Simulation summary

* Ir₅Nb₃(001) surface in Fmm2: the study of adsorption in the RPA (on RPBE's orbitals and structures) RPA energy of atop CO relative to its most stable non-atop site -0.17 eV
* Al₄GaRu₄Ge(001) surface in Pmma, sites: 2: the study of adsorption in the RPA (on RPBE's orbitals and structures) RPA energy of atop CO relative to its most stable non-atop site -0.02 eV
* Al₃IrOs(001) surface in I4mm, sites: 2: the study of adsorption in the RPA (on RPBE's orbitals and structures) RPA energy of atop CO relative to its most stable non-atop site 1.02 eV
* GaZrRu₂(111) surface in P4/mmm, sites: 2: the study of adsorption in the RPA (on RPBE's orbitals and structures) RPA energy of atop CO relative to its most stable non-atop site -0.19 eV